Calculated properties

ordered NbV3Si0.5Ge1.5 in C2 by DFT (PBEsol) -> formation energy from the elements -0.31 eV/atom
C8H10ClNO in P-1 by r2SCAN+D3(BJ)-ATM -> formation energy from the elements -0.29 eV/atom
HfSb in R3m by DFT (PBEsol) -> formation energy from the elements -0.43 eV/atom
VS in Pnma by SevenNet-0 (machine-learned potential) -> formation energy from the elements -0.92 eV/atom [lab value: VS (phase not stated): formation enthalpy = -45 kcal/mol (298 K)]